DFT results

oxygen vacancy near the interface of a HfO2/SiO2 bilayer on (001)-oriented Si0.75Ge0.25 strained to the lattice parameter of Si, 0.3 Å into the Si0.75Ge0.25 from interface 1, the upper (001) face of Si0.75Ge0.25 against SiO2, total charge 0, reaction: Si-Si + H2O → Si-OH + H-Si by HSE06 (remark: one path at one site in one model; the molecule starts bonded to another atom; not checked against measurements) → initial-state energy on the reaction path, measured from the bare neutral site and isolated H2O -1.45 eV
a regular Si-Si bond near the interface of SiO2 on relaxed Si0.25Ge0.75(001), 0.7 Å into the Si0.25Ge0.75 from interface 2, total charge 0, reaction: Si-Si + H2O → Si-OH + H-Si by r2SCAN+rVV10 (remark: one path at one site in one model; the bonds that change differ from those named; the reactants have a lower arrangement; not checked against measurements) → initial-state energy on the reaction path, measured from the bare neutral site and isolated H2O -0.18 eV
vacant O site near the interface of orthorhombic-phase HfO2(100) on amorphous SiO2, 1.9 Å into the amorphous SiO2 from interface 1, total charge 0, reaction: Si-Si + H2O → Si-OH + H-Si by HSE06 (remark: one path at one site in one model; the bonds that change differ from those named; not checked against measurements) → initial-state energy on the reaction path, measured from the bare neutral site and isolated H2O -0.50 eV, transition-state energy relative to the isolated neutral site and gas-phase H2O 1.79 eV, energy change from the isolated neutral site and gaseous H2O to the final state -0.01 eV
intact Ga-O bond near the interface of amorphous SiO2 on (-201) β-Ga2O3, 0.0 Å into the β-Ga2O3 from interface 1, total charge 0, reaction: Ga-O + H2O → Ga-OH + H-O by HSE06 (remark: one path at one site in one model; the bonds that change differ from those named; not checked against measurements) → initial-state energy on the reaction path, measured from the bare neutral site and isolated H2O -0.10 eV, transition-state energy relative to the isolated neutral site and gas-phase H2O 0.23 eV, energy change from the isolated neutral site and gaseous H2O to the final state -0.58 eV
O vacancy near the interface of amorphous SiO2 on monolayer MoS2, 8.0 Å into the amorphous SiO2 from interface 1, total charge 0, reaction: Si-Si + H2O → Si-OH + H-Si by RPBE (remark: one path at one site in one model; may include a change elsewhere in the stack; not checked against measurements) → initial-state energy on the reaction path, measured from the bare neutral site and isolated H2O 0.82 eV, transition-state energy relative to the isolated neutral site and gas-phase H2O 1.30 eV, energy change from the isolated neutral site and gaseous H2O to the final state -1.52 eV